[r2SCAN+rVV10] TiO2 (rutile, P4₂/mnm, clean (110) surface), ligand transfer O* + PCl3 → O-PCl2* + Cl*, which hands Cl to a top Ti atom (originally bonded to 5 O), 1.15 nm² cell (remark: its electronic state is in doubt; other bonds change too; sensitive to the slab's thickness; the saddle covers only a later part of the step): r(Cl-Ti) at the TS, bond formed = 2.38 angstrom, r(P-O) at the TS, bond formed = 1.71 angstrom, interatomic P-Cl distance in the activated complex (bond cleaved by the reaction) = 2.64 angstrom, lower bound for the TS imaginary mode (magnitude) = 72 1/cm